DFT results

GGA-PBE run on MnFe2As3 in #193 finished: V/N = 14.7 Å³ per atom
r²SCAN run on Tl3Co4F13 in #139 finished: V/N = 13.3 Å³ per atom
r²SCAN run on Zr4Cd2Pb in #65 finished: V/N = 22.2 Å³ per atom
r²SCAN run on CrAu2 in #62 finished: V/N = 16.8 Å³ per atom